DFT results

According to B2GP-PLYP-D3(BJ)//ωB97X-D3(BJ), the gas-phase dissociative electron attachment e⁻ + SbH2(OtBu) → SbH(OtBu)⁻ + H (remark: not checked against measurements) has a thermochemical threshold energy at 0 K of 1.44 eV.

According to DFT-r2SCAN, an O atom (bonded to 2 In and 1 Ga at 1.79 to 2.17 Å) (the lower in coupling of 2 such) in amorphous indium-gallium oxide (1:2 In:Ga) (undefected host, quenched structure no. 3) (remark: such values missed their lab check; a learned potential made the glass) has a quadrupole coupling C_Q of ¹⁷O of -3.70 MHz and a field-gradient asymmetry η of 0.77.

According to HSE06 ΔSCF on r2SCAN+rVV10 geometries, a C atom (bonded to H and C, and to O of the surface) of intact adsorbed C2H2 on bare α-Al2O3(0001) (coverage 0.73 per nm²) (remark: not checked against measurements) has a core-level C 1s binding-energy shift (relative to C bonded to H and C in gaseous C2H2) of -0.75 eV.

According to DFT-r2SCAN, crystalline GaSb (F-43m) containing 6.25 Mg_Ga impurities per hundred Ga sites (1.1×10²¹ cm⁻³) (periodically arranged neutral impurities, cell dimensions from r2SCAN+rVV10 for the undoped crystal, no spin-orbit interaction) (remark: not checked against measurements) has a Fermi level below the valence band edge (undoped host with as many holes in rigid bands) of 0.388 eV and a density of states at the Fermi level (undoped host with as many holes in rigid bands) of 4.8e+21 per eV per cm³.